Computed values

hydroxylated monoclinic ZrO2(-111), with 4.5 bridging OH per nm², reaction [C4H9O]* + Ru(tmm)(CO)3 → [C4H9O]Ru(tmm)(CO)2* + CO (Ru(tmm)(CO)3 = tricarbonyl(trimethylenemethane)ruthenium) at a full inhibitor layer of butanal (bound by butanal + H* → C4H9O*; 3.0 per nm²), less one molecule per cell,, 1.33 nm² cell; r²SCAN+rVV10 (remark: an unconfirmed saddle); Bader charge of the reacting O atom at the transition state -1.15 e; Bader charge of the reacting Ru atom at the transition state 0.90 e; Bader charge of the reacting C atom at the transition state 1.15 e
a-SiO2 with a surface OH coverage of 4.1 per nm², reaction O-H* + HfI4 → O-HfI3* + HI at a full inhibitor layer of trimethoxy(propyl)silane (bound by Si(nPr)(OMe)3 + H* → SiC5H13O2* + CH4O; 2.8 per nm²), less one molecule per cell,, 1.45 nm² of surface per supercell; r²SCAN+rVV10 (remark: one patch of a glass that a learned potential made; the slab has a lower form); Bader charge of the reacting O atom at the transition state -1.46 e; Bader charge of the reacting H atom at the transition state 0.31 e; Bader charge of the reacting Hf atom at the transition state 2.29 e; Bader charge of the reacting I atom at the transition state -0.33 e